Computed values

At the PBEsol level, HfTiWVO8 in Pm (remark: doubtful: the cell and its end members may not have kept one structure) shows an E_mix (ref. HfTi₂VO₈ and HfW₂VO₈, both Pm) of -9.521 meV per atom.
At the PBE level, cubic AlB₃P₄ in P-43m, cubic (remark: doubtful) shows an average high-frequency dielectric constant of 9.805 and a long-wavelength refractive index n∞ averaged over polarisation directions of 3.131.
According to PBE, BaCO3 in C2/m has a calculated widest band gap in the vicinity of the Fermi level of 4.423 eV and a calculated occupied-unoccupied gap of 4.423 eV.
According to PBEsol, the (100) surface of Hg2ZnSeTe2 in Imm2 (4.4 Å film) has an electron affinity χ of 3.8 eV.
At the PBE+D3(BJ) level, a two-dimensional structure of monoclinic CdSn₅O₆ in Pm, monoclinic (number of layers: 2) shows a cleaving energy of 0.6 J/m2.
At the PBE level, a titanium-on-manganese substitution (Ti_Mn) in hexagonal manganese diboride in P6/mmm, hexagonal (1 out of 8) (remark: not the ground state) shows a DOS near EF (about ±0.4 eV) of 0.397 states/eV per atom, a DOS spin polarization near EF of 2.27 %, a total magnetization of the cell of 12.61 Bohr magnetons and a largest local magnetic moment (spin contribution) of 2.067 Bohr magnetons.
At the PBEsol level, the (010) surface of brannerite-type cadmium metavanadate in C2/m, monoclinic (slab thickness = 3.5 Å) shows a surface formation energy of 0.6 J/m2.
At the PBE level, Co substituting for Mn in CaMn2O4 in Fddd (1 in 8) shows a unit-cell parameter a of 6.850 angstrom, a unit cell dimension b of 9.071 angstrom, a cell parameter along the c axis of 10.92 angstrom, a mean distance between the dopant and its 4 nearest neighbours of 1.903 angstrom and a volume change per atom of -0.250 %.
At the PBEsol level, a palladium-on-iridium substitution (Pd_Ir) in tetragonal LiIrGa₂ in I4/mmm, tetragonal (12.5% Pd-doped, under +1.5% (001) epitaxial strain) shows a unit-cell parameter a of 4.330 angstrom, a cell parameter along the c axis of 5.914 angstrom, a mean distance between the dopant and its 14 nearest neighbours of 2.811 angstrom and a volume change per atom of 0.352 %.
At the PBEsol level, neutral copper in an interstitial position (Cuᵢ) in rhombohedral Sc₂InGaO₆ in R3, rhombohedral (40-site supercell, all Δμ = 0 relative to the elemental phases) shows an E_f of 4.4 eV.
As measured, Sb2Te3 (R-3m) has a formation enthalpy of -56.5 kJ/mol, or -0.117 eV/atom (rhombohedral, 298 K). According to r2SCAN+rVV10, rhombohedral antimony(III) telluride in R-3m, rhombohedral (remark: doubtful: it includes the strain energy of another functional's geometry) has an enthalpy of formation of -0.1 eV atom⁻¹.
At the r²SCAN level, the neutral germanium self-interstitial (Geᵢ) in trigonal Sn₃CGe₂ in P3m1, trigonal (24-site supercell, all Δμ = 0 relative to the elemental phases) shows an E_f of 1.9 eV.